Task: estimate the MACE-MPA-0 (machine-learned potential) result for a neutral Nb vacancy (next to 6 Te) in NbSeTe in P-6m2 (24-atom cell, from the pure elements) (remark: doubtful: it includes the strain energy of another functional's geometry).
Answer: defect formation enthalpy ΔHf 2.35 eV

Task: estimate the r²SCAN+rVV10 result for the neutral point defect H_i in carbon (C) in No. 69 (vs. pure elements, 48 atoms/cell) (remark: doubtful).
Answer: defect formation enthalpy ΔHf 2.22 eV

Task: estimate the SevenNet-0 (machine-learned potential) result for a neutral O vacancy (next to 2 Ge) in GeSiN2O in Cm (30-atom cell, from the pure elements).
Answer: defect formation enthalpy ΔHf 3.67 eV

Q: What does PBEsol give for the neutral point defect Zn_Hg in HgZn3Se2Te2 in No. 25 (vs. pure elements, 32 atoms/cell)?
A: The defect formation enthalpy ΔHf is -0.73 eV.

Q: What does PBE give for a neutral C interstitial in ZrTa2C3 in Pmmm (24-atom cell, from the pure elements)?
A: The defect formation enthalpy ΔHf is 4.53 eV.

Task: estimate the PBEsol result for the neutral point defect V_Li (next to 1 Br and 3 Cl) in Li2ClBr in No. 156 (vs. pure elements, 36 atoms/cell).
Answer: defect formation enthalpy ΔHf 4.77 eV

Q: What does PET-OMat-S (machine-learned potential) give for a neutral Sn-on-Si antisite (site 3 of 3) in SnSiC2 in P3m1 (36-atom cell, from the pure elements)?
A: The defect formation enthalpy ΔHf is 1.42 eV.

Q: What does PET-OMat-S (machine-learned potential) give for the neutral point defect V_Fe in iron mononitride (FeN) in No. 119 ((001) biaxial strain ε = +2.4%, 32-atom cell, Fe-rich limit)?
A: The defect formation enthalpy ΔHf is 1.80 eV.

Task: estimate the SevenNet-0 (machine-learned potential) result for the neutral point defect V_O (site 1 of 3) in Sn3GeO8 in No. 12 (vs. pure elements, 36 atoms/cell).
Answer: defect formation enthalpy ΔHf 4.03 eV

Q: What does PBE+D3(BJ) give for the neutral point defect V_In (site 2 of 2) in In2Ga5As7 in No. 1 (vs. pure elements, 28 atoms/cell) (remark: doubtful: it includes the strain energy of another functional's geometry)?
A: The defect formation enthalpy ΔHf is 3.30 eV.

Task: estimate the PBEsol result for a neutral Si vacancy in beta-Si3N4 in P63/m (28-atom cell, Si-rich).
Answer: defect formation enthalpy ΔHf 11.92 eV

Q: What does PBE give for the neutral point defect V_La in hexagonal lanthanum oxide ((0001) biaxial strain ε = +1.5%, 30-atom cell, La-rich limit) (remark: doubtful: it includes the strain energy of another functional's geometry)?
A: The defect formation enthalpy ΔHf is 12.12 eV.

Q: What does LDA give for the neutral point defect Ge_i in R8 germanium (vs. pure elements, 32 atoms/cell) (remark: doubtful: it includes the strain energy of another functional's geometry)?
A: The defect formation enthalpy ΔHf is 1.98 eV.

Q: What does PBEsol give for the neutral point defect C_i in cubic dititanium carbide (C-rich environment, 24 atoms per supercell)?
A: The defect formation enthalpy ΔHf is -1.95 eV.

Q: What does PET-OMat-S (machine-learned potential) give for the neutral point defect V_Ge in rutile germanium dioxide in No. 136 (Ge-rich environment, 24 atoms per supercell)?
A: The defect formation enthalpy ΔHf is 10.99 eV.

Q: What does PBEsol give for the neutral point defect V_Mo (site 2 of 2) in delta-molybdenum mononitride in No. 186 (N-rich environment, 32 atoms per supercell) (remark: doubtful: it includes the strain energy of another functional's geometry)?
A: The defect formation enthalpy ΔHf is 0.03 eV.

Q: What does PBEsol give for the neutral point defect Nb_i in β-diniobium nitride in No. 162 (N-rich environment, 27 atoms per supercell)?
A: The defect formation enthalpy ΔHf is 9.79 eV.

Q: What does MACE-MPA-0 (machine-learned potential) give for a neutral Al vacancy (site 1 of 3) in InAl3O6 in R3 (40-atom cell, from the pure elements)?
A: The defect formation enthalpy ΔHf is 10.92 eV.

Task: estimate the PBE result for the neutral point defect V_Se (site 1 of 4) in Cd5Se4Te in No. 8 (vs. pure elements, 30 atoms/cell).
Answer: defect formation enthalpy ΔHf 2.70 eV

Q: What does MS2 give for the neutral point defect Te_i in Al2CTe in No. 160 (vs. pure elements, 28 atoms/cell) (remark: doubtful: it includes the strain energy of another functional's geometry)?
A: The defect formation enthalpy ΔHf is 1.23 eV.

Q: What does LDA give for the neutral point defect B_i in Ti3MoN2 in No. 44 (30-atom supercell at -3% (001) epitaxial strain ({001} in tetragonal indexing), pure-element chemical potentials) (remark: doubtful: it includes the strain energy of another functional's geometry)?
A: The defect formation enthalpy ΔHf is -0.83 eV.

Q: What does PBE give for a neutral N vacancy in InAlN2 in I-42d (32-atom cell, from the pure elements)?
A: The defect formation enthalpy ΔHf is 2.86 eV.

Task: estimate the PBEsol result for the neutral point defect V_Ti in cubic perovskite barium titanate (vs. pure elements, 35 atoms/cell).
Answer: defect formation enthalpy ΔHf 14.44 eV

Q: What does PBE give for the neutral point defect V_Ge (next to 3 Ge and 1 Si) in Ge5SiC2 in No. 156 (vs. pure elements, 32 atoms/cell) (remark: doubtful: it includes the strain energy of another functional's geometry)?
A: The defect formation enthalpy ΔHf is -0.95 eV.